{"compound": "orthorhombic Y2Se3(001) surface", "space_group": "#70", "system": "film thickness 6.0 Å", "method": "LDA", "remark": "doubtful: it includes the strain energy of another functional's geometry", "surface energy [J/m²]": 0.66}
{"compound": "Ir2Ni", "space_group": "Pnma", "system": "(001) surface, 15.8 Å film", "method": "HISS", "remark": "doubtful: it includes the strain energy of another functional's geometry", "surface energy [J/m²]": 2.74}
{"compound": "tetragonal Sn2GeC", "space_group": "#115", "method": "r2SCAN", "calculated band gap [eV]": 0.00}
{"compound": "double perovskite Sr2CoNbO6", "space_group": "#225", "system": "La-on-Sr substitution, sublattice concentration 1/8", "method": "PBEsol", "remark": "doubtful", "calculated widest gap near the Fermi level [eV]": 0.645}
{"compound": "CuAl2-type Ta2Ni", "system": "Mg-on-Ta substitution, sublattice concentration 1/16", "method": "r2SCAN", "substitution energy [eV]": 1.31}
{"compound": "HfZrCSi", "system": "(110) film, around 12 Å in thickness, indices relative to the ordered structure's axes, outermost Si exchanged for Ge", "method": "HSE06", "calculated band gap [eV]": 0.00}
{"compound": "rhombohedral La2Pd6P(0001) surface", "space_group": "#166", "system": "film thickness 22.6 Å", "method": "PBEsol", "work function [eV]": 4.31}
{"compound": "tetragonal Sc2CoGa", "space_group": "#123", "system": "neutral vacancy on the Sc sublattice, 32-atom supercell, elemental reference states", "method": "HSE06", "remark": "doubtful: it includes the strain energy of another functional's geometry", "defect formation energy [eV]": 2.95}